Simulation summary

Calculations on an O atom (bonded to 2 Ga and 1 Zn; 2.74 Å from the defect) at an O vacancy (charge 0; the missing O was bonded to 2 Ga and 1 Zn; nearest metals Zn at 1.3 Å, Ga at 1.6 Å, Ga at 1.7 Å, Ga at 3.5 Å and In at 3.8 Å) in amorphous InGaZnO₄ with a low mass density of 4.75 g cm⁻³ with r2SCAN (remark: such values missed their lab check; a learned potential made the glass) yield a C_Q(¹⁷O) of 4.95 MHz and an EFG asymmetry parameter η of 0.26.